{"formula": "chalcopyrite BeGeAs2", "xc": "r2SCAN meta-GGA", "magnetization M [μB/atom]": 0.0}
{"formula": "indium monoxide", "sg": "No. 194", "xc": "r2SCAN meta-GGA", "atomic volume [A^3/atom]": 16}
{"formula": "ScGaTeO6", "sg": "No. 102", "case": "temperature: 300", "xc": "Boltzmann equation in the hybrid HSE06", "average lattice thermal conductivity at 300 K (HSE06) [W/(m·K)]": 14.2, "min. principal κL (300 K, BTE, HSE06) [W/(m·K)]": 13.88, "lattice thermal conductivity anisotropy ratio κ_max/κ_min at 300 K (BTE, HSE06)": 1.07, "mean relative phonon linewidth at 300 K (BTE, HSE06) [%]": 1.30, "off-diagonal share of the lattice thermal conductivity at 300 K in an HSE06 BTE calculation [%]": 3.03}
{"formula": "Cd2PCl", "sg": "No. 122", "xc": "DD-r²SCANH with spin-orbit coupling", "calculated energy band gap [eV]": 2.4}
{"formula": "manganese vanadium oxide (MnV5O12)", "sg": "No. 1", "xc": "r²SCAN+U", "remark": "without LO-TO splitting", "ω_max(Γ) [1/cm]": 800}
{"formula": "potassium cobalt arsenide (KCoAs)", "sg": "No. 129", "case": "double counting: fixed, bands: r2scan, kelvin: 600, wavelength: 5000", "xc": "r²SCAN+DMFT at 600 K with no U on the anions and a fixed double counting", "Eg from paramagnetic DMFT optics [eV]": 0.0, "5000 nm optical reflectivity within DMFT [%]": 75, "optical absorption coefficient α at λ = 5000 nm (DMFT) [per μm]": 25.6, "ratio of DMFT to DFT optical spectral weight up to 0.5 eV [%]": 94, "DMFT solar absorptance of a flat surface [%]": 58, "light transmittance τv (metal film, thickness 10 nm, DMFT) [%]": 63}
{"formula": "lanthanum gold bismuth antimonide (La3Au3BiSb3)", "sg": "No. 160", "xc": "HSE06 hybrid DFT", "calculated energy band gap [eV]": 0.0}
{"formula": "Li2Ba6AgRe3N12", "sg": "P21/m", "xc": "r2SCAN meta-GGA", "decomposition energy (negative if stable) [meV/atom]": 5}
{"formula": "KBiTi2O6", "sg": "Pmm2", "xc": "r2SCAN meta-GGA", "formation enthalpy [eV/atom]": -2.7}
{"formula": "titanium molybdenum silicide (Ti2MoSi)", "sg": "No. 40", "xc": "r2SCAN meta-GGA", "shear modulus of elasticity [GPa]": 77, "elastic modulus (E) [GPa]": 202}
{"formula": "Cu12Ti4SiO16", "sg": "I23", "xc": "r²SCAN with independent particles and HSE06's gap, at 589 nm", "birefringence at 589 nm (if below the direct band gap)": 0.000, "refractive index at 589 nm (for photon energies below the direct gap)": 1.92}
{"formula": "zinc beryllium telluride (ZnBeTe2)", "sg": "No. 122", "xc": "HSE06 hybrid DFT", "formation enthalpy [eV/atom]": -0.5}
{"formula": "Al2TeO6", "sg": "P42/mnm", "case": "temperature: 300", "xc": "Boltzmann equation in PET-MAD, on a structure that the potential relaxed and DFT didn't", "average κL at 300 K (MLIP, BTE) [W/(m·K)]": 30.81, "MLIP-BTE lattice thermal conductivity κL in the best-conducting direction at 300 K [W/(m·K)]": 35.21, "min. principal κL (300 K, BTE, MLIP) [W/(m·K)]": 28.61, "κph anisotropy ratio (max/min, 300 K, MLFF + BTE)": 1.23, "directionally averaged lattice thermal conductivity κL of the isotopically pure crystal at 300 K from the phonon BTE with an ML potential [W/(m·K)]": 31.84, "mode-averaged relative phonon linewidth ⟨Γ/ω⟩ (MLFF + BTE, 300 K) [%]": 0.64}
{"formula": "titanium vanadium oxide (TiVO3)", "sg": "No. 161", "xc": "r2SCAN meta-GGA", "shear modulus of elasticity [GPa]": 87, "elastic modulus (E) [GPa]": 231}
{"formula": "cobalt rhodium oxide (Co3RhO6)", "sg": "No. 146", "xc": "r2SCAN meta-GGA", "formation enthalpy [eV/atom]": -1.2}
{"formula": "PbAuF5", "sg": "C2/c", "xc": "HSE06 hybrid DFT", "calculated energy band gap [eV]": 2.7}